Computed values

GGA-PBEsol run on tetragonal LiBi [P4/mmm], under 4 GPa pressure finished: volume = 21.1 Å^3/atom
HSE run on ZrSn2Te6, sheet finished: calculated energy gap = 0.00 eV